crystal & system & method & remark & Hf 4f7/2 CLS relative to the substrate component [eV] \\
\hline
non-crystalline HfO$_2$ carrying 6.7 OH per nm² of surface & surface Hf atom (bonded to 6 O, and to S of the adsorbate; 3.3 Å below the adsorbate-free surface's top heavy atom) beside intact adsorbed H2S, coverage 0.84 per nm² & HSE06 ΔSCF on r2SCAN+rVV10 geometries & its lab check passed, but had no case like this; one small patch, and a learned potential made the glass; less sure for a transition metal in a compound & 0.27 \\